Calculated properties

- interstitial H in amorphous In-Ga-Zn oxide (In:Ga:Zn = 1:3:6), Fermi level at the conduction band minimum, against ½H2: HSE06 (relaxed in HSE06) (remark: a learned potential made the glass; not checked against measurements; some of its traps are shallow in r2SCAN, and may ionise in a larger cell) σ of the defect formation energy E^f over all sampled sites for q = -1 0.43 eV
- O vacancy occupied by a single H atom in amorphous In-Ga-Zn-O (In:Ga:Zn = 4:2:3), EF = E_CBM, μ referenced to ½O2 and ½H2: HSE06 (relaxed in HSE06) (remark: a learned potential made the glass; not checked against measurements) σ of the defect formation energy E^f over all sampled sites for q = +1 0.29 eV
- hydrogen interstitial (H_i) in a-In-Ga-Zn-O with In:Ga:Zn = 1:4:1, EF − E_CBM = 0, Δμ = 0 with respect to ½H2: HISS (remark: a learned potential made the glass; not checked against measurements) σ of the defect formation energy E^f over all sampled sites for q = +1 0.31 eV, standard deviation of the formation energy over sites in charge state -1 (only hydride configurations counted for charge -1) 0.48 eV
- amorphous gallium zinc oxide (1:5 Ga:Zn) with one O replaced by N, EF = E_CBM, μ referenced to ½N2 and ½O2: HISS (remark: a learned potential made the glass; not checked against measurements, and a related check on crystals missed) σ of the defect formation energy E^f over all sampled sites for q = +1 0.64 eV, σ of the defect formation energy E^f over all sampled sites for q = -1 0.33 eV
- O vacancy holding one H in amorphous Ga-Zn oxide (Ga:Zn = 1:1), EF = E_CBM, μ referenced to ½O2 and ½H2: HSE06 hybrid DFT (remark: a learned potential made the glass; not checked against measurements) σ of the defect formation energy E^f over all sampled sites for q = +1 0.38 eV
- hydrogen interstitial (H_i) in a-In-Ga-Zn-O with In:Ga:Zn = 3:2:1, EF − E_CBM = 0, Δμ = 0 with respect to ½H2: HSE06 (relaxed in HSE06) (remark: a learned potential made the glass; not checked against measurements) σ of the defect formation energy E^f over all sampled sites for q = +1 0.23 eV, standard deviation of the formation energy over sites in charge state -1 (only hydride configurations counted for charge -1) 0.29 eV
- H interstitial in an amorphous In-Zn mixed oxide (In:Zn = 1:3 by moles of metal), EF − E_CBM = 0, Δμ = 0 with respect to ½H2: HSE06 hybrid DFT (remark: a learned potential made the glass; not checked against measurements) σ of the defect formation energy E^f over all sampled sites for q = +1 0.19 eV
- H interstitial in an amorphous Ga-Zn mixed oxide (Ga:Zn = 2:1 by moles of metal), EF − E_CBM = 0, Δμ = 0 with respect to ½H2: DD-PBE0 (remark: a learned potential made the glass; not checked against measurements) σ of the defect formation energy E^f over all sampled sites for q = +1 0.25 eV, σ of the defect formation energy E^f over all sampled sites for q = -1 0.40 eV, standard deviation of the formation energy over sites in charge state -1 (only hydride configurations counted for charge -1) 0.36 eV
- substitutional chlorine impurity (Cl_O) in amorphous In-Ga-Zn-O of composition In:Ga:Zn = 1:2:1, EF = E_CBM, μ referenced to ½Cl2 and ½O2: HISS (remark: a learned potential made the glass; not checked against measurements; some of its traps are shallow in r2SCAN, and may ionise in a larger cell) σ of the defect formation energy E^f over all sampled sites for q = -1 0.72 eV
- interstitial H in amorphous In-Zn oxide (In:Zn = 1:1), Fermi level at the conduction band minimum, against ½H2: HSE06 (relaxed in HSE06) (remark: a learned potential made the glass; not checked against measurements) σ of the defect formation energy E^f over all sampled sites for q = +1 0.18 eV
- N on O's site in amorphous InGaZnO4 of low density (5.24 g/cm³), Fermi level at the conduction band minimum, against ½N2 and ½O2: DD-PBE0 (remark: a learned potential made the glass; not checked against measurements, and a related check on crystals missed; a single hole may be bound too weakly) σ of the defect formation energy E^f over all sampled sites for q = 0 0.17 eV
- O interstitial in an amorphous In-Ga mixed oxide (In:Ga = 1:1 by moles of metal), EF − E_CBM = 0, Δμ = 0 with respect to ½O2: HSE06 hybrid DFT (remark: a learned potential made the glass; not checked against measurements, and a related check on crystals missed) σ of the defect formation energy E^f over all sampled sites for q = 0 0.16 eV, σ of the defect formation energy E^f over all sampled sites for q = -2 0.33 eV
- amorphous indium gallium oxide (1:2 In:Ga) with one O replaced by Cl, EF = E_CBM, μ referenced to ½Cl2 and ½O2: r2SCAN meta-GGA (remark: a learned potential made the glass; not checked against measurements) σ of the defect formation energy E^f over all sampled sites for q = +1 0.68 eV
- F interstitial in an amorphous In-Ga mixed oxide (In:Ga = 2:1 by moles of metal), EF − E_CBM = 0, Δμ = 0 with respect to ½F2: DD-PBE0 (remark: a learned potential made the glass; not checked against measurements) σ of the defect formation energy E^f over all sampled sites for q = -1 0.34 eV
- fluorine interstitial (F_i) in a-In-Ga-Zn-O with In:Ga:Zn = 1:1:4, EF − E_CBM = 0, Δμ = 0 with respect to ½F2: HSE06 (relaxed in HSE06) (remark: a learned potential made the glass; not checked against measurements) σ of the defect formation energy E^f over all sampled sites for q = -1 0.19 eV
- amorphous indium gallium oxide (3:1 In:Ga) with one O replaced by Cl, EF = E_CBM, μ referenced to ½Cl2 and ½O2: HSE06 (relaxed in HSE06) (remark: a learned potential made the glass; not checked against measurements; the sites that gave a value needn't be typical; some sites trap no further electrons; some of its traps are shallow in r2SCAN, and may ionise in a larger cell) σ of the defect formation energy E^f over all sampled sites for q = -1 0.86 eV
- substitutional fluorine impurity (F_O) in amorphous In-Ga-Zn-O of composition In:Ga:Zn = 3:1:1, EF = E_CBM, μ referenced to ½F2 and ½O2: HSE06 hybrid DFT (remark: a learned potential made the glass; not checked against measurements; some sites trap no further electrons) σ of the defect formation energy E^f over all sampled sites for q = +1 0.36 eV
- interstitial F in amorphous In-Ga-Zn oxide (In:Ga:Zn = 3:1:2), Fermi level at the conduction band minimum, against ½F2: HSE06 (relaxed in HSE06) (remark: a learned potential made the glass; not checked against measurements) σ of the defect formation energy E^f over all sampled sites for q = -1 0.27 eV
- O vacancy in amorphous In–Ga–Zn–O with a cation ratio In:Ga:Zn of 2:1:1, EF − E_CBM = 0, Δμ = 0 with respect to ½O2: HISS (remark: a learned potential made the glass; not checked against measurements) σ of the defect formation energy E^f over all sampled sites for q = +2 0.77 eV
- fluorine interstitial (F_i) in amorphous Ga2O3, EF − E_CBM = 0, Δμ = 0 with respect to ½F2: HISS (remark: a learned potential made the glass; not checked against measurements) σ of the defect formation energy E^f over all sampled sites for q = -1 0.27 eV
- hydrogen interstitial (H_i) in a-In-Ga-Zn-O with In:Ga:Zn = 5:1:6, EF − E_CBM = 0, Δμ = 0 with respect to ½H2: DD-PBE0 (remark: a learned potential made the glass; not checked against measurements) σ of the defect formation energy E^f over all sampled sites for q = +1 0.18 eV, standard deviation of the formation energy over sites in charge state -1 (only hydride configurations counted for charge -1) 0.29 eV
- O vacancy occupied by a single H atom in amorphous In-Ga-Zn-O (In:Ga:Zn = 4:1:1), EF = E_CBM, μ referenced to ½O2 and ½H2: DD-PBE0 (remark: a learned potential made the glass; not checked against measurements) σ of the defect formation energy E^f over all sampled sites for q = +1 0.35 eV
- substitutional fluorine impurity (F_O) in amorphous In-Ga-Zn-O of composition In:Ga:Zn = 1:1:2, EF = E_CBM, μ referenced to ½F2 and ½O2: HSE06 (relaxed in HSE06) (remark: a learned potential made the glass; not checked against measurements) σ of the defect formation energy E^f over all sampled sites for q = +1 0.26 eV
- Cl interstitial in an amorphous In-Zn mixed oxide (In:Zn = 1:2 by moles of metal), EF − E_CBM = 0, Δμ = 0 with respect to ½Cl2: HISS (remark: a learned potential made the glass; not checked against measurements) σ of the defect formation energy E^f over all sampled sites for q = -1 0.28 eV
- hydrogen interstitial (H_i) in a-In-Ga-Zn-O with In:Ga:Zn = 10:1:1, EF − E_CBM = 0, Δμ = 0 with respect to ½H2: HSE06 (relaxed in HSE06) (remark: a learned potential made the glass; not checked against measurements) σ of the defect formation energy E^f over all sampled sites for q = +1 0.25 eV, standard deviation of the formation energy over sites in charge state -1 (only hydride configurations counted for charge -1) 0.38 eV
- O vacancy in amorphous In–Zn–O with a cation ratio In:Zn of 2:1, EF − E_CBM = 0, Δμ = 0 with respect to ½O2: HISS (remark: a learned potential made the glass; not checked against measurements) σ of the defect formation energy E^f over all sampled sites for q = +2 0.53 eV
- O vacancy holding one H in amorphous In-Zn oxide (In:Zn = 5:1), EF = E_CBM, μ referenced to ½O2 and ½H2: HISS (remark: a learned potential made the glass; not checked against measurements) σ of the defect formation energy E^f over all sampled sites for q = +1 0.34 eV
- an O vacancy holding one H in amorphous In-Ga-Zn oxide (In:Ga:Zn = 2:1:2), Fermi level at the conduction band minimum, against ½O2 and ½H2: r2SCAN meta-GGA (remark: a learned potential made the glass; not checked against measurements) σ of the defect formation energy E^f over all sampled sites for q = +1 0.32 eV
- H interstitial in an amorphous In-Ga mixed oxide (In:Ga = 1:5 by moles of metal), EF − E_CBM = 0, Δμ = 0 with respect to ½H2: DD-PBE0 (remark: a learned potential made the glass; not checked against measurements) σ of the defect formation energy E^f over all sampled sites for q = +1 0.30 eV, standard deviation of the formation energy over sites in charge state -1 (only hydride configurations counted for charge -1) 0.27 eV
- substitutional fluorine impurity (F_O) in amorphous In-Ga-Zn-O of composition In:Ga:Zn = 2:1:3, EF = E_CBM, μ referenced to ½F2 and ½O2: HISS (remark: a learned potential made the glass; not checked against measurements; some of its traps are shallow in r2SCAN, and may ionise in a larger cell) σ of the defect formation energy E^f over all sampled sites for q = -1 0.49 eV
- interstitial H in amorphous In-Ga-Zn oxide (In:Ga:Zn = 1:3:2), Fermi level at the conduction band minimum, against ½H2: HSE06 hybrid DFT (remark: a learned potential made the glass; not checked against measurements) σ of the defect formation energy E^f over all sampled sites for q = +1 0.22 eV, standard deviation of the formation energy over sites in charge state -1 (only hydride configurations counted for charge -1) 0.21 eV
- substitutional chlorine impurity (Cl_O) in amorphous In-Ga-Zn-O of composition In:Ga:Zn = 2:2:1, EF = E_CBM, μ referenced to ½Cl2 and ½O2: HSE06 (relaxed in HSE06) (remark: a learned potential made the glass; not checked against measurements) σ of the defect formation energy E^f over all sampled sites for q = +1 0.75 eV